Simulation summary

- Al₅Mo (R3̄c, rhombohedral), (112̄0)-oriented single crystal, current in the (112̄0) plane at 90° to [11̄00], completely diffuse boundary scattering at the surfaces: r2SCAN + a Boltzmann size-effect model (remark: not checked against measurements; its bulk resistivity comes from a calculation that missed its lab check) thin-film resistivity at 295 K (5 nm thick) 39.0 μΩ cm, thin-film resistivity at 295 K (10 nm thick) 29.8 μΩ cm, thin-film resistivity at 295 K (20 nm thick) 24.5 μΩ cm
- NiAs-type rhodium monotelluride, orientation-averaged, single crystal, diffuse surface scattering (p = 0): r2SCAN with spin–orbit coupling + a Boltzmann size-effect model (remark: not checked against measurements; its bulk resistivity comes from a calculation that missed its lab check) thin-film resistivity at 295 K (5 nm thick) 39.6 μΩ cm, thin-film resistivity at 295 K (10 nm thick) 33.7 μΩ cm, thin-film resistivity at 295 K (20 nm thick) 30.8 μΩ cm, thin-film resistivity at 295 K (50 nm thick) 29.2 μΩ cm